Simulation summary

| Formula | Case | Functional | Remark | Result |
|---|---|---|---|---|
| clean Ge(001)-(2×1) surface | reaction Si (adatom) + Ge (top layer) → Si (top layer) + Ge (adatom) (an adatom's exchange into the top layer), cell cross-section 2.56 nm² parallel to the surface | RPBE//r²SCAN+rVV10 | not checked against measurements | activation barrier 0.67 eV; reverse barrier 0.87 eV |
| hydrogen-terminated Si(110) surface | reaction SnCl4(g) + H* → SnCl3* + HCl(g) (exchange with a surface group; the two bonds swap partners) at a surface Si atom, cell cross-section 1.25 nm² parallel to the surface | HSE06-D3(BJ)//r²SCAN+rVV10 | not checked against measurements | activation barrier (from the adsorbed state) 1.84 eV; transition-state energy (relative to the separated reactants) 1.36 eV; reverse barrier (from the adsorbed products) 1.97 eV; overall barrier (largest rise from any state to a later one, desorption included) 1.84 eV |
| bare TiN(100) | reaction [C4H9S]* + Hf(NMe2)4 → NMe2* + [C4H9S]Hf(NMe2)3 (Hf(NMe2)4 = tetrakis(dimethylamido)hafnium) at a full inhibitor layer of butanethiol (bound by BuSH → C4H9S* + ½ H2; 5.6 per nm²), less one molecule per cell,, 1.78 nm² cell | r²SCAN+rVV10 | not checked against measurements; from a constrained structure, not a true saddle; its electronic state is in doubt; the reference layer relaxed to a lower form | activation barrier (from the adsorbed state) 3.19 eV |
| amorphous HfO2 with 6.7 OH per nm² | reaction C6H6N* + H* → aniline at a full inhibitor layer of aniline (bound by aniline + OH* → C6H6N* + H2O; 4.2 per nm²), 1.19 nm² cell | HSE06-D3(BJ)//r²SCAN+rVV10 | r2SCAN+rVV10 missed its lab check on layers' densities and losses; a higher saddle may lie on the way; an unconfirmed saddle; one patch of a glass that a learned potential made | activation barrier 0.66 eV |
| MgF2(110) | ligand transfer F* + BCl3 → Cl* + BFCl2, which hands Cl to a top Mg atom (originally bonded to 5 F), 1.58 nm² cell | RPBE//r²SCAN+rVV10 | r2SCAN+rVV10 missed its lab check on barriers; no saddle was found; the ligand ends on another atom | activation barrier (from the adsorbed state) -0.26 eV |
| a-SiO₂ surface, OH coverage 4.1 nm⁻² | etch step (*O)SiF3 + HF(g) → *OH + SiF4(g) (HF breaking the last Si-O back bond; once the site has reacted with 1 HF), starting geometry around one Si atom: Si-F bonds of 1.56, 1.57 and 1.57 Å, Si-O bond of 1.59 Å, in a cell of 1.45 nm² | HSE06-D3(BJ)//r²SCAN+rVV10 | r2SCAN+rVV10 missed its lab check on barriers; one patch of a glass that a learned potential made; one site of one small amorphous model; the saddle covers only part of the step; the surface is metastable, as it has a lower form | activation barrier (from the adsorbed state) 1.54 eV; transition-state energy (relative to the separated reactants) 0.82 eV; reverse barrier (from the adsorbed products) 1.12 eV |
| H/Ge(001)-(2×1), H-covered everywhere but the reaction site | reaction Br* + H* → HBr(g) (recombinative desorption) at the two atoms of one dimer (Ge-Br and Ge-H), cell cross-section 2.56 nm² parallel to the surface | HSE06-D3(BJ)//r²SCAN+rVV10 with a ωB97M-V cluster correction | r2SCAN+rVV10 missed its lab check on barriers; the saddle may be that of another motion | activation barrier 1.96 eV; reverse barrier (from the adsorbed products) 0.03 eV; overall barrier (largest rise from any state to a later one, desorption included) 2.35 eV |
| clean (110) surface of AlAs | reaction In (adatom) + Al (top layer) → In (top layer) + Al (adatom) (an adatom's exchange into the top layer), cell cross-section 1.36 nm² parallel to the surface | rev-vdW-DF2//r²SCAN+rVV10 | not checked against measurements | activation barrier 1.52 eV; reverse barrier 0.47 eV |